Computed values

Al vacancy near the heterointerface of Al₀.₅Ga₀.₅N grown pseudomorphically on GaN(0001), 1.0 Å deep in Al₀.₅Ga₀.₅N, from interface 2 (N-polar (0001̄) GaN against Al₀.₅Ga₀.₅N), 4-fold N coordinated | hybrid DFT (HSE06) (remark: one site in one model; a metastable level; the defect moves or rebonds away from this site; a broken-symmetry spin state; this method missed its lab check; includes rebonding) | defect level above the GaN VBM for a change of charge from +2 to +1 with atoms frozen in the initial-state geometry: 2.69 eV | lattice relaxation energy following the vertical +2 → +1 transition: 2.02 eV | ΔQ between the relaxed geometries of charge states +2 and +1: 11.0 amu^½ Å
NH₂/H-terminated GaN(101̄0) (NH₂ on every top Ga, H on every top N) with 6.1 NH₂ nm⁻² exchanged for F, reaction NH2(surface) + HF(g) → F(surface) + NH3(g), simulation cell with a 0.99 nm² cross-section parallel to the surface | rev-vdW-DF2//r2SCAN+rVV10 (remark: not checked against measurements) | mean reaction energy between zero coverage and this coverage: -0.66 eV | incremental reaction energy, averaged from 4.1 per nm² up to this coverage: -0.38 eV
alpha-aluminum(III) oxide, point defect Co_Al, N↑ − N↓ equivalent to 1 μB at q = +1 and 0 μB at q = 0 | HISS (remark: this method missed its lab check) | (0/+1) CTL above the VBM: 1.31 eV | (0/+1) CTL below the CBM: 8.13 eV
reaction Ti(CH3)Cl3* → Ti(CH2)Cl3* + H* on Al-terminated γ-TiAl(110) precovered with 8.8 H per nm², 1.37 nm² of surface per periodic cell | harmonic transition-state theory on optB88-vdW//rev-vdW-DF2 (remark: the same calculation in rev-vdW-DF2 missed its lab check on clean surfaces' barriers; may be too fast, as any rise to the separated fragments isn't counted) | decadic logarithm of the forward rate coefficient in s⁻¹ at 200 °C: 1.0 | decadic logarithm of the forward rate coefficient in s⁻¹ at 300 °C: 3.1 | decadic logarithm of the forward rate coefficient in s⁻¹ at 400 °C: 4.6 | log10 of the reactive sticking coefficient at 300 °C, neglecting site blocking by the layer: 0.0